## Co3Cu (Pm-3m)
MACE-MPA-0 (machine-learned potential) results
transverse wave speed cT in a polycrystalline solid: 3.155 km/s
θD from elastic constants: 468.8 K

## MgCdIn4O8 (F-43m)
MACE-MPA-0+D3(BJ) (machine-learned potential) results
transverse wave speed cT in a polycrystalline solid: 2.800 km/s
θD from elastic constants: 392.1 K

## CdMg2HgSTe3 (Pmm2)
MACE-MPA-0 (machine-learned potential) results
transverse wave speed cT in a polycrystalline solid: 1.693 km/s
θD from elastic constants: 175.9 K

## Pd12In3Pb (Im-3m)
MACE-MPA-0 (machine-learned potential) results
transverse wave speed cT in a polycrystalline solid: 1.981 km/s
θD from elastic constants: 257.5 K

## ordered AlP0.5As0.25Sb0.25 (#6)
PET-OMat-S+D3(BJ) (machine-learned potential) results
transverse wave speed cT in a polycrystalline solid: 3.277 km/s
θD from elastic constants: 383.1 K

## WVN2 (#44)
GGA-PBEsol results
transverse wave speed cT in a polycrystalline solid: 4.606 km/s
θD from elastic constants: 724.3 K

## In2Zn4AgCuSe8 (#38)
PET-MAD-S 1.6 (machine-learned potential) results
transverse wave speed cT in a polycrystalline solid: 2.009 km/s
θD from elastic constants: 231.1 K

## ordered Al0.75Ga0.25As (#215)
GGA-PBEsol results
transverse wave speed cT in a polycrystalline solid: 3.135 km/s
θD from elastic constants: 365.6 K

## ordered Al0.5In0.5GaO3 (#146)
GGA-PBEsol results
transverse wave speed cT in a polycrystalline solid: 3.809 km/s
θD from elastic constants: 586.1 K

## Sc2AlGa3 (R-3m)
PET-OMAD-S (machine-learned potential) results
transverse wave speed cT in a polycrystalline solid: 3.295 km/s
θD from elastic constants: 421.7 K

## Sn4Ge2HfSiO16 (Fmmm)
MACE-MPA-0 (machine-learned potential) results
transverse wave speed cT in a polycrystalline solid: 3.838 km/s
θD from elastic constants: 567.8 K

## ordered In0.75Ga0.25P0.5As0.5 (#6)
PET-OMAD-S (machine-learned potential) results
transverse wave speed cT in a polycrystalline solid: 2.384 km/s
θD from elastic constants: 269.7 K

## ordered Mg0.75Zn0.25Sn0.5Si0.5N2 (#5)
PET-MAD-S 1.6 (machine-learned potential) results
transverse wave speed cT in a polycrystalline solid: 4.320 km/s
θD from elastic constants: 623.1 K

## Sn3Ge3Se2STe3 (#8)
GGA-PBEsol results
transverse wave speed cT in a polycrystalline solid: 2.167 km/s
θD from elastic constants: 241.2 K

## ordered Sn0.375Si0.125Ge0.5 (#215)
GFN1-xTB (tight binding) results
transverse wave speed cT in a polycrystalline solid: 2.147 km/s
θD from elastic constants: 240.3 K

## AlGaB2As4 (P-42m)
PET-MAD-S 1.6 (machine-learned potential) results
transverse wave speed cT in a polycrystalline solid: 3.719 km/s
θD from elastic constants: 466.3 K

## ordered CdZnSn0.5Ge0.5O4 (#25)
MACE-MPA-0 (machine-learned potential) results
transverse wave speed cT in a polycrystalline solid: 2.759 km/s
θD from elastic constants: 394.0 K

## SnC3Si12 (#156)
PET-OMat-S (machine-learned potential) results
transverse wave speed cT in a polycrystalline solid: 4.341 km/s
θD from elastic constants: 556.6 K

## ordered Ta0.5Nb0.5P (#7)
MACE-MPA-0 (machine-learned potential) results
transverse wave speed cT in a polycrystalline solid: 3.684 km/s
θD from elastic constants: 489.0 K

## ordered Zn0.5Cd0.5SnAsP (#1)
GGA-PBEsol results
transverse wave speed cT in a polycrystalline solid: 2.441 km/s
θD from elastic constants: 277.2 K

## ordered Cs0.5Rb0.5SbO3 (#225)
SevenNet-0 (machine-learned potential) results
transverse wave speed cT in a polycrystalline solid: 3.650 km/s
θD from elastic constants: 495.5 K

## ordered Cd0.25Mg0.5Zn0.25O (#6)
MACE-MPA-0 (machine-learned potential) results
transverse wave speed cT in a polycrystalline solid: 2.685 km/s
θD from elastic constants: 379.4 K

## In4PAs2Sb (Pm)
MACE-MPA-0 (machine-learned potential) results
transverse wave speed cT in a polycrystalline solid: 1.935 km/s
θD from elastic constants: 206.9 K

## ordered In0.75Al0.125Ga0.125Te0.875S0.125 (#8)
MACE-MPA-0 (machine-learned potential) results
transverse wave speed cT in a polycrystalline solid: 1.435 km/s
θD from elastic constants: 147.9 K

## ordered Sn0.5Ge0.5Te0.75Se0.25 (#8)
PET-OMat-S (machine-learned potential) results
transverse wave speed cT in a polycrystalline solid: 1.682 km/s
θD from elastic constants: 178.3 K

## ordered Cd0.25Mg0.5Zn0.25Se0.5Te0.5 (#35)
PET-OMAD-S+D3(BJ) (machine-learned potential) results
transverse wave speed cT in a polycrystalline solid: 1.742 km/s
θD from elastic constants: 193.0 K

## Al4N3F3 (C2)
GGA-PBEsol results
transverse wave speed cT in a polycrystalline solid: 5.171 km/s
θD from elastic constants: 801.0 K

## ordered Al0.5In0.5P3O9 (#1)
MACE-MPA-0 (machine-learned potential) results
transverse wave speed cT in a polycrystalline solid: 3.866 km/s
θD from elastic constants: 538.8 K

## Pd2Zn3Ca (#65)
PET-OMat-S (machine-learned potential) results
transverse wave speed cT in a polycrystalline solid: 2.325 km/s
θD from elastic constants: 295.8 K

## CdMg3CaO5 (#44)
MACE-MPA-0 (machine-learned potential) results
transverse wave speed cT in a polycrystalline solid: 4.121 km/s
θD from elastic constants: 604.8 K

## ordered Al0.75Ga0.25Te0.25Se0.25S0.5 (#1)
SevenNet-l3i5 (machine-learned potential) results
transverse wave speed cT in a polycrystalline solid: 2.122 km/s
θD from elastic constants: 235.9 K

## ordered Mg2Sn0.25Si0.5Ge0.25 (#139)
MACE-MPA-0 (machine-learned potential) results
transverse wave speed cT in a polycrystalline solid: 3.309 km/s
θD from elastic constants: 387.2 K